| formula | space group | case | functional | remark | result |
|---|---|---|---|---|---|
| FePdSi4 | R-3m | V_{Pd} (q = 0) defect, 24-atom cell | DFT (PBEsol) | - | density of states N(E) averaged over approximately EF ± 0.4 eV 0.457 states/eV per atom |
| HfZr2N3 | I4/mmm | P substituting for N (next to 1 Hf and 5 Zr), 1 in 15 | revTPSS | - | density of states N(E) averaged over approximately EF ± 0.4 eV 0.316 states/eV per atom |
| PtInGa | F-43m | neutral Pt vacancy, 24-atom cell | DFT (PBEsol) | - | density of states N(E) averaged over approximately EF ± 0.4 eV 0.441 states/eV per atom |
| BaMn2As2 | I4/mmm | V_{Mn} (q = 0) defect, 25-atom cell | DFT (PBEsol) | - | density of states N(E) averaged over approximately EF ± 0.4 eV 0.460 states/eV per atom; spin polarization near the Fermi level 12.57 %; total magnetic moment per cell 3.32 Bohr magnetons; largest atomic spin magnetic moment 3.002 Bohr magnetons |
| Hf2ZrTa3N6 | P3m1 | O_{N} defect (site 6 of 6), 1 in 24 | r2SCAN+rVV10 | - | density of states N(E) averaged over approximately EF ± 0.4 eV 0.288 states/eV per atom |
| Sc2CuS3Se | P-6m2 | Sb_{Se} defect, 1 in 4 | PBE+D3(BJ) | - | density of states N(E) averaged over approximately EF ± 0.4 eV 0.403 states/eV per atom; spin polarization near the Fermi level -26.63 %; total magnetic moment per cell 2.017 Bohr magnetons; largest atomic spin magnetic moment 0.203 Bohr magnetons |
| ZrN | P63/mmc | Hf_{Zr} defect, 25% Hf | DFT-LDA | - | density of states N(E) averaged over approximately EF ± 0.4 eV 0.288 states/eV per atom |
| MgCuAl2 | Cmcm | Ni substituting for Cu, 25% Ni | DFT (PBE) | - | density of states N(E) averaged over approximately EF ± 0.4 eV 0.307 states/eV per atom |
| SmScIr4 | F-43m | - | DFT (PBEsol) | doubtful: the average over energy may be far from the value at the Fermi level itself, and can even change the other way | density of states N(E) averaged over approximately EF ± 0.4 eV 1.676 states/eV per atom; spin polarization near the Fermi level 61.85 % |
| HfZrTi4N6 | C2/m | V_{N} (q = 0) defect (next to 1 Hf, 3 Ti and 2 Zr), 24-atom cell | DFT (r2SCAN) | - | density of states N(E) averaged over approximately EF ± 0.4 eV 0.387 states/eV per atom |
| NbSSe | P-6m2 | - | PBE+D3(BJ) | doubtful | density of states N(E) averaged over approximately EF ± 0.4 eV 0.695 states/eV per atom |
| TiZr5N6 | P-6m2 | - | DFT-LDA | - | density of states N(E) averaged over approximately EF ± 0.4 eV 0.285 states/eV per atom |
| GeSi4C | P3m1 | Al_{Ge} defect, 1 in 4 | DFT-LDA | - | density of states N(E) averaged over approximately EF ± 0.4 eV 0.134 states/eV per atom |
| ZrMoN2 | P-6m2 | V_{Mo} (q = 0) defect, 32-atom cell | DFT-LDA | - | density of states N(E) averaged over approximately EF ± 0.4 eV 0.426 states/eV per atom |
| LiRuZn2 | Fm-3m | - | DFT (r2SCAN) | - | density of states N(E) averaged over approximately EF ± 0.4 eV 0.469 states/eV per atom |
| Nb2WCN2 | P3m1 | V_{Nb} (q = 0) defect (next to 3 C and 3 N), 24-atom cell | DFT (PBE) | - | density of states N(E) averaged over approximately EF ± 0.4 eV 0.228 states/eV per atom |
| B2 ScAl | - | Ta_{Sc} defect, 1 in 16 | DFT-LDA | - | density of states N(E) averaged over approximately EF ± 0.4 eV 0.592 states/eV per atom |
| AuIn2Sn2 | Aea2 | Zn substituting for Au, 25% Zn | DFT (PBEsol) | - | density of states N(E) averaged over approximately EF ± 0.4 eV 0.439 states/eV per atom |
| hexagonal TaB2 | - | - | WC | - | density of states N(E) averaged over approximately EF ± 0.4 eV 0.326 states/eV per atom |
| WSiC2 | P-4m2 | - | DFT (PBEsol) | - | density of states N(E) averaged over approximately EF ± 0.4 eV 0.614 states/eV per atom |
| SnPtSSe3 | P3m1 | V_{S} (q = 0) defect, 24-atom cell | PBE+D3(BJ) | - | density of states N(E) averaged over approximately EF ± 0.4 eV 0.202 states/eV per atom |
| W3Ge2Si4 | C2/m | Ga_{Si} defect (next to 1 Ge, 4 Si and 5 W), 25% Ga | DFT (r2SCAN) | - | density of states N(E) averaged over approximately EF ± 0.4 eV 0.253 states/eV per atom |
| NbW3S2Se6 | P1 | O_{i} (q = 0) defect, 24-atom cell | DFT (PBEsol) | doubtful | density of states N(E) averaged over approximately EF ± 0.4 eV 0.294 states/eV per atom |
| Ni2AgSn | Fm-3m | Cu_{Ni} defect, 1 in 16 | DFT (PBE) | - | density of states N(E) averaged over approximately EF ± 0.4 eV 0.572 states/eV per atom |